Computed values

[r2SCAN+rVV10] Re3Se4Cl (space group P-1): largest principal effective mass of holes = 1.92 m_e, energy separation to the next band at the valence band maximum = 0.14 eV, smallest vertical gap to the next band up among states near the conduction band edge = 0.35 eV, smallest separation ΔE_min to the next band for near-edge hole states = 0.03 eV, mean in-plane effective mass of electrons m_e* = 1.35 m_e